{"formula": "Au₂Ag₃In₂", "sg": "C2/m, no. 12", "case": "(001) face, film thickness 13.1 Å", "xc": "HSE", "remark": "doubtful", "DOS near EF (about ±0.2 eV) [states/eV per atom]": 0.335}
{"formula": "V3SiC", "sg": "Cmcm", "case": "(110) surface, 8.6 Å film", "xc": "HISS", "DOS near EF (about ±0.2 eV) [states/eV per atom]": 0.433}